Simulation summary

low-density amorphous InGaZnO4 (5.24 g/cm³), O atom (bonded to 1 In, 1 Ga and 1 Zn; 2.79 Å from the defect) at an O vacancy holding one H (charge +1; as H on metal; the missing O was bonded to 2 Ga and 2 Zn; nearest metals Ga at 1.8 Å, Ga at 1.9 Å, Zn at 2.6 Å, Zn at 3.3 Å and Zn at 3.6 Å)
functional: HSE06 on r2SCAN geometries
remark: such values missed their lab check; a learned potential made the glass
C_Q(¹⁷O): -5.62 MHz